Calculated properties

* AlAsIn4P4 (R3m): r2SCAN+rVV10 directionally averaged hole effective mass (harmonic mean) 0.202 m0